Simulation summary

With optB88-vdW//rev-vdW-DF2, we obtain for MoCl4(ads) on Mo(110) (remark: the same calculation in rev-vdW-DF2 missed its lab check on binding energies; some starts fell apart, so it may be short-lived) a harmonic Gibbs free energy of adsorption at 10 Pa and 200 °C of -4.20 eV, a harmonic Gibbs free energy of adsorption at 10 Pa and 300 °C of -3.91 eV and a harmonic Gibbs free energy of adsorption at 10 Pa and 400 °C of -3.63 eV.
With r2SCAN+rVV10//rev-vdW-DF2, we obtain for SiFI3 surface species on an MoSi2(112) slab (tetragonal, Si-terminated) (remark: the same calculation in rev-vdW-DF2 missed its lab check on binding energies; an adsorbate has partly split) a harmonic Gibbs free energy of adsorption at 10 Pa and 200 °C of -0.50 eV, a harmonic Gibbs free energy of adsorption at 10 Pa and 300 °C of -0.25 eV and a harmonic Gibbs free energy of adsorption at 10 Pa and 400 °C of 0.00 eV.